Simulation summary

Within a collision-limit estimate on r2SCAN-D4//PBE0-D3(BJ), the gas-phase reaction ZnF(OH) → ZnF + OH (remark: not checked against measurements) is found to have a maximum possible log10 k∞ at 200 °C, k∞ in s⁻¹ of -26.1, a maximum possible log10 k∞ at 300 °C, k∞ in s⁻¹ of -18.5 and a maximum possible log10 k∞ at 400 °C, k∞ in s⁻¹ of -13.2.
The reaction C3H4F3S* + H* → CF3C2H4SH at a full inhibitor layer of CF3C2H4SH (bound by CF3C2H4SH + OH* → C3H4SF3* + H2O; 2.7 per nm²) on amorphous Al2O3 with 7.2 OH per nm² (1.11 nm² cell) was studied in r2SCAN+rVV10 (remark: this method missed its lab check on layers' densities and losses; one patch of a glass that a learned potential made; the slab has a lower form), where its E_a equals 0.24 eV, its energy change of reaction, with the products still adsorbed equals 0.21 eV, its ΔE_rxn to the separated products equals 1.15 eV and its E_des of the gaseous product equals 0.94 eV.